Simulation summary

Formula  System  Functional  Remark  Result
t-Hf₀.₅Zr₀.₅O₂ (space group P42/nmc) co-doped with 6.25% La and 6.25% Ga on cation sites plus 3.12% compensating V_O per O site  stress-free, one quasi-random Hf14Zr14La2Ga2O62 cell  HSE06  not checked against measurements; the tetragonal cell is distorted, and is tetragonal only on average  calculated band gap (counting any defect levels) 5.6 eV
nonstoichiometric wurtzite-type Zn₀.₆₇Mg₀.₃₃O in which 6.25% of the oxygen positions are left empty and uncompensated  stress-free, one quasi-random Zn32Mg16O45 cell  r²SCAN  the same calculation in HSE06 missed its lab check  calculated band gap (counting any defect levels) 2.7 eV
wurtzite GaN with 33.3% La on the cation sublattice  (0001) film at +2% biaxial strain, one quasi-random Ga32La16N48 cell  r²SCAN  the same calculation in HSE06 missed its lab check  calculated band gap (counting any defect levels) 1.5 eV
wurtzite AlN with Hf on 6.25% of the cation sites and compensating vacancies on 2.08% of the cation sites  (0001) film at +3% biaxial strain, one quasi-random Al44Hf3N48 cell  r²SCAN+rVV10  the same calculation in HSE06 missed its lab check  calculated band gap (counting any defect levels) 3.1 eV
t-HfO₂ (space group P42/nmc) co-doped with 3.12% Gd and 3.12% Sc on cation sites plus 1.56% compensating V_O per O site  stress-free, one quasi-random Hf30GdScO63 cell  PBEsol  not checked against measurements; the tetragonal cell is distorted, and is tetragonal only on average; 4f levels left out  calculated band gap (counting any defect levels) 4.2 eV
non-polar orthorhombic (Pbcn) HfO2 with N on 6.25% of the anion sites and compensating vacancies on 3.12% of the O sites  stress-free, Hf32O58N4 cell  HSE06 on r²SCAN+rVV10 geometries  not checked against measurements  calculated band gap (counting any defect levels) 4.4 eV
Hf₀.₅Zr₀.₅O₂ in the tetragonal P42/nmc structure with La replacing 6.25% of the cations, charge-balanced by vacancies on 1.56% of the O sites  clamped to the polar phase's (001) plane at -1% biaxial strain, in its own lowest orientation, one quasi-random Hf15Zr15La2O63 cell  HSE06 on r²SCAN+rVV10 geometries  not checked against measurements  calculated band gap (counting any defect levels) 5.6 eV
the 180° domain wall on (010) in polar orthorhombic (Pca21) ZrO2  with the tetragonal pattern kept and the polar layers in register, strained across the polar axis by 0% along a and +3% along b  r²SCAN+rVV10  not checked against measurements  calculated band gap (of a single domain, on the supercell's k-mesh) 4.3 eV; calculated band gap (with the walls, on the supercell's k-mesh) 4.3 eV; E_VBM − E_VBM(single domain) 0.04 eV; conduction band edge relative to a single domain's 0.01 eV